- Cs₂TeO₄(013) surface (Pnma): r2SCAN surface energy γ 0.22 J m⁻²